## murdochite-type Mg6MnO8
r2SCAN+U results
remark: without scattering by spins
lattice thermal conductivity along a at 300 K by the Boltzmann equation in r2SCAN+U: 16.91 W/(m K)
lattice thermal conductivity along b at 300 K by the Boltzmann equation in r2SCAN+U: 16.91 W/(m K)
lattice thermal conductivity along c at 300 K by the Boltzmann equation in r2SCAN+U: 16.91 W/(m K)
lattice thermal conductivity in its best direction at 300 K by the Boltzmann equation in r2SCAN+U: 16.91 W/(m K)
mean lattice thermal conductivity with one isotope of each element at 300 K by the Boltzmann equation in r2SCAN+U: 17.41 W/(m K)

## tetragonal Mg2MoO4 (space group #91)
r2SCAN+U results
remark: without scattering by spins
lattice thermal conductivity along a at 300 K by the Boltzmann equation in r2SCAN+U: 15.22 W/(m K)
lattice thermal conductivity along b at 300 K by the Boltzmann equation in r2SCAN+U: 15.22 W/(m K)
lattice thermal conductivity along c at 300 K by the Boltzmann equation in r2SCAN+U: 13.83 W/(m K)
lattice thermal conductivity in its best direction at 300 K by the Boltzmann equation in r2SCAN+U: 15.22 W/(m K)
mean lattice thermal conductivity with one isotope of each element at 300 K by the Boltzmann equation in r2SCAN+U: 15.26 W/(m K)

## Mg2CoV2O8 (space group Cmce)
r2SCAN+U results
remark: without scattering by spins
lattice thermal conductivity along a at 300 K by the Boltzmann equation in r2SCAN+U: 8.29 W/(m K)
lattice thermal conductivity along b at 300 K by the Boltzmann equation in r2SCAN+U: 7.16 W/(m K)
lattice thermal conductivity along c at 300 K by the Boltzmann equation in r2SCAN+U: 8.39 W/(m K)
lattice thermal conductivity in its best direction at 300 K by the Boltzmann equation in r2SCAN+U: 8.39 W/(m K)
mean lattice thermal conductivity with one isotope of each element at 300 K by the Boltzmann equation in r2SCAN+U: 7.97 W/(m K)

## Ni3(AsO4)2 (space group Cmce)
r2SCAN+U+rVV10 results
remark: without scattering by spins
lattice thermal conductivity along a at 300 K by the Boltzmann equation in r2SCAN+U: 16.70 W/(m K)
lattice thermal conductivity along b at 300 K by the Boltzmann equation in r2SCAN+U: 14.42 W/(m K)
lattice thermal conductivity along c at 300 K by the Boltzmann equation in r2SCAN+U: 18.27 W/(m K)
mean lattice thermal conductivity with one isotope of each element at 300 K by the Boltzmann equation in r2SCAN+U: 16.64 W/(m K)
lattice thermal conductivity in its best direction at 300 K by the Boltzmann equation in r2SCAN+U: 18.27 W/(m K)

## monoclinic FePO4·H2O (space group #15)
r2SCAN+U results
remark: without scattering by spins
lattice thermal conductivity along a at 300 K by the Boltzmann equation in r2SCAN+U: 6.56 W/(m K)
lattice thermal conductivity along b at 300 K by the Boltzmann equation in r2SCAN+U: 6.40 W/(m K)
lattice thermal conductivity along c at 300 K by the Boltzmann equation in r2SCAN+U: 5.48 W/(m K)
lattice thermal conductivity in its best direction at 300 K by the Boltzmann equation in r2SCAN+U: 6.87 W/(m K)
mean lattice thermal conductivity with one isotope of each element at 300 K by the Boltzmann equation in r2SCAN+U: 5.82 W/(m K)

## orthorhombic gadolinium chromite (GdCrO3) (space group #62)
r2SCAN+U results
remark: without scattering by spins
lattice thermal conductivity along a at 300 K by the Boltzmann equation in r2SCAN+U: 9.11 W/(m K)
lattice thermal conductivity along b at 300 K by the Boltzmann equation in r2SCAN+U: 9.58 W/(m K)
lattice thermal conductivity along c at 300 K by the Boltzmann equation in r2SCAN+U: 9.70 W/(m K)
lattice thermal conductivity in its best direction at 300 K by the Boltzmann equation in r2SCAN+U: 9.70 W/(m K)
mean lattice thermal conductivity with one isotope of each element at 300 K by the Boltzmann equation in r2SCAN+U: 9.56 W/(m K)

## monoclinic MgNiAs2O7 (space group #14)
r2SCAN+U results
remark: without scattering by spins
lattice thermal conductivity along a at 300 K by the Boltzmann equation in r2SCAN+U: 3.50 W/(m K)
lattice thermal conductivity along b at 300 K by the Boltzmann equation in r2SCAN+U: 3.47 W/(m K)
lattice thermal conductivity along c at 300 K by the Boltzmann equation in r2SCAN+U: 4.03 W/(m K)
lattice thermal conductivity in its best direction at 300 K by the Boltzmann equation in r2SCAN+U: 4.19 W/(m K)
mean lattice thermal conductivity with one isotope of each element at 300 K by the Boltzmann equation in r2SCAN+U: 3.51 W/(m K)

## monoclinic Ag2NiMnO4 (space group #10)
r2SCAN+U results
remark: without scattering by spins
lattice thermal conductivity along a at 300 K by the Boltzmann equation in r2SCAN+U: 16.41 W/(m K)
lattice thermal conductivity along b at 300 K by the Boltzmann equation in r2SCAN+U: 24.68 W/(m K)
lattice thermal conductivity along c at 300 K by the Boltzmann equation in r2SCAN+U: 26.40 W/(m K)
lattice thermal conductivity in its best direction at 300 K by the Boltzmann equation in r2SCAN+U: 27.31 W/(m K)
mean lattice thermal conductivity with one isotope of each element at 300 K by the Boltzmann equation in r2SCAN+U: 23.30 W/(m K)

## ilmenite-type MnSnO3 (space group R-3)
r2SCAN+U results
remark: without scattering by spins
lattice thermal conductivity along a at 300 K by the Boltzmann equation in r2SCAN+U: 9.35 W/(m K)
lattice thermal conductivity along b at 300 K by the Boltzmann equation in r2SCAN+U: 9.35 W/(m K)
lattice thermal conductivity along c at 300 K by the Boltzmann equation in r2SCAN+U: 6.98 W/(m K)
lattice thermal conductivity in its best direction at 300 K by the Boltzmann equation in r2SCAN+U: 9.35 W/(m K)
mean lattice thermal conductivity with one isotope of each element at 300 K by the Boltzmann equation in r2SCAN+U: 8.63 W/(m K)

## BaMn2O(PO4)2 (space group C2)
r2SCAN+U results
remark: without scattering by spins
lattice thermal conductivity along a at 300 K by the Boltzmann equation in r2SCAN+U: 4.15 W/(m K)
lattice thermal conductivity along b at 300 K by the Boltzmann equation in r2SCAN+U: 2.72 W/(m K)
lattice thermal conductivity along c at 300 K by the Boltzmann equation in r2SCAN+U: 1.25 W/(m K)
lattice thermal conductivity in its best direction at 300 K by the Boltzmann equation in r2SCAN+U: 4.18 W/(m K)
mean lattice thermal conductivity with one isotope of each element at 300 K by the Boltzmann equation in r2SCAN+U: 2.69 W/(m K)

## monoclinic Li3Ni4SbO8 (space group #12)
r2SCAN+U results
remark: without scattering by spins
lattice thermal conductivity along a at 300 K by the Boltzmann equation in r2SCAN+U: 3.69 W/(m K)
lattice thermal conductivity along b at 300 K by the Boltzmann equation in r2SCAN+U: 3.78 W/(m K)
lattice thermal conductivity along c at 300 K by the Boltzmann equation in r2SCAN+U: 3.24 W/(m K)
lattice thermal conductivity in its best direction at 300 K by the Boltzmann equation in r2SCAN+U: 4.72 W/(m K)
mean lattice thermal conductivity with one isotope of each element at 300 K by the Boltzmann equation in r2SCAN+U: 3.88 W/(m K)

## forsterite (Mg2SiO4) (space group Pnma)
r2SCAN+U results
lattice thermal conductivity along a at 300 K by the Boltzmann equation in r2SCAN+U: 6.55 W/(m K)
lattice thermal conductivity along b at 300 K by the Boltzmann equation in r2SCAN+U: 12.07 W/(m K)
lattice thermal conductivity along c at 300 K by the Boltzmann equation in r2SCAN+U: 13.97 W/(m K)
lattice thermal conductivity in its best direction at 300 K by the Boltzmann equation in r2SCAN+U: 13.97 W/(m K)
free path beyond which half of the heat is carried at 300 K by the Boltzmann equation in r2SCAN+U: 29.8 nm
mean lattice thermal conductivity with one isotope of each element at 300 K by the Boltzmann equation in r2SCAN+U: 11.07 W/(m K)
experiment: thermal conductivity = 3 W/(m K) (forsterite, ceramic, approximate typical value), thermal conductivity = 3.3 W/(m K) (forsterite, ceramic)

## spinel cobalt chromite
r2SCAN+U results
remark: without scattering by spins
lattice thermal conductivity along a at 300 K by the Boltzmann equation in r2SCAN+U: 54.14 W/(m K)
lattice thermal conductivity along b at 300 K by the Boltzmann equation in r2SCAN+U: 54.14 W/(m K)
lattice thermal conductivity along c at 300 K by the Boltzmann equation in r2SCAN+U: 54.14 W/(m K)
lattice thermal conductivity in its best direction at 300 K by the Boltzmann equation in r2SCAN+U: 54.14 W/(m K)
mean lattice thermal conductivity with one isotope of each element at 300 K by the Boltzmann equation in r2SCAN+U: 54.58 W/(m K)

## GdY3V4O16 (space group C222)
r2SCAN+U results
remark: without scattering by spins
lattice thermal conductivity along a at 300 K by the Boltzmann equation in r2SCAN+U: 7.87 W/(m K)
lattice thermal conductivity along b at 300 K by the Boltzmann equation in r2SCAN+U: 5.99 W/(m K)
lattice thermal conductivity along c at 300 K by the Boltzmann equation in r2SCAN+U: 5.96 W/(m K)
lattice thermal conductivity in its best direction at 300 K by the Boltzmann equation in r2SCAN+U: 7.87 W/(m K)
mean lattice thermal conductivity with one isotope of each element at 300 K by the Boltzmann equation in r2SCAN+U: 6.62 W/(m K)

## trigonal HfVCl6 (space group #163)
r2SCAN+U+rVV10 results
remark: without scattering by spins
lattice thermal conductivity along a at 300 K by the Boltzmann equation in r2SCAN+U: 3.06 W/(m K)
lattice thermal conductivity along b at 300 K by the Boltzmann equation in r2SCAN+U: 3.06 W/(m K)
lattice thermal conductivity along c at 300 K by the Boltzmann equation in r2SCAN+U: 0.75 W/(m K)
mean lattice thermal conductivity with one isotope of each element at 300 K by the Boltzmann equation in r2SCAN+U: 2.31 W/(m K)
lattice thermal conductivity in r2SCAN+U with dispersion forces at 300 K in the best direction: 3.06 W/(m K)

## monoclinic Sr2CuAs2O8 (space group #12)
r2SCAN+U results
remark: without scattering by spins
lattice thermal conductivity along a at 300 K by the Boltzmann equation in r2SCAN+U: 5.62 W/(m K)
lattice thermal conductivity along b at 300 K by the Boltzmann equation in r2SCAN+U: 7.85 W/(m K)
lattice thermal conductivity along c at 300 K by the Boltzmann equation in r2SCAN+U: 8.32 W/(m K)
lattice thermal conductivity in its best direction at 300 K by the Boltzmann equation in r2SCAN+U: 8.66 W/(m K)
mean lattice thermal conductivity with one isotope of each element at 300 K by the Boltzmann equation in r2SCAN+U: 7.39 W/(m K)